Q: What does PET-MAD-S 1.6 (machine-learned potential) give for CsPb₄As₃ [P4/mmm] (remark: doubtful: it relaxed to a cell whose proportions differ from the given one's by over 8%)?
A: The V/N is 35 Å3/atom.